DFT results

r2SCAN+rVV10 predicts that Cs1 Hf4 Si10 Te2 Ti2 (Pmm2, No. 25) has a magnetization M of 0.00 μB per atom. r2SCAN predicts that the (01-12) face of Al1 Au2 O2 (P-3m1, No. 164) has a surface formation energy of 1.15 J/m². PBEsol, at the ground state's structure predicts that rhombohedral yttrium oxyfluoride (R-3m, No. 166) has a Ce(III) 5d level depth below EC (est.) of 0.68 eV. r2SCAN gives scandium trifluoride (Pnma, No. 62) a magnetization M of 0.00 μB per atom. r2SCAN gives spinel MgRh2O4 (Fd-3m, No. 227) (non-spin-polarized) a shear modulus of 57.6 GPa and a modulus of elasticity of 157 GPa. r2SCAN+rVV10 gives the (130) face of As3 Ho2 O12 Tl1 (Fddd, No. 70) (remark: 4f levels left out) a depth of the valence band maximum below the vacuum level in semilocal DFT of 8.27 eV and an electron affinity (semilocal DFT) of 5.29 eV. r2SCAN+rVV10 gives As2 Ga1 Li5 S1 (I-4m2, No. 119) a magnetization M of 0.00 μB per atom. r2SCAN+rVV10 gives Hg4 Rh1 (Im-3m, No. 229) a magnetization M of 0.00 μB per atom. r2SCAN predicts that In6 Ni3 Te1 (Fmm2, No. 42) has a volume of 19.8 Å^3/atom. HSE06 predicts that Eu4 O7 W1 (P21, No. 4) has a calculated direct band gap of 0.94 eV, a ρ of 8.09 g/cc and a decomposition energy ΔEd (compound minus competing phases) of 46 meV per atom. r2SCAN predicts that zirconium dioxide (P21/m, No. 11) has a formation energy of -3.72 eV/atom. When ZrO2 (monoclinic, P21/c) is measured, the formation enthalpy is -1100 kJ/mol (298 K). r2SCAN gives the (001) surface of Ti2MnCu2Hg2 (I4/mmm) a surface formation energy of 0.70 J/m². HSE06 predicts that H2Si2C2O (P-3m1, No. 164) has a calculated Eg of 4.68 eV. r2SCAN+rVV10 gives I2 Sb1 V1 (P-3m1, No. 164) a shear modulus of 12 GPa and a modulus of elasticity of 30 GPa. r2SCAN+rVV10 predicts that the (010) surface of NdScNi (Pnma) (no spin) has an E_vac − EF of 3.28 eV. r2SCAN+rVV10 predicts that CsCuZrTe3 (Cmcm) has a ρ of 5.82 g/cc, a decomposition energy ΔEd (compound minus competing phases) of -33 meV per atom and a cohesive energy of 4.04 eV/atom.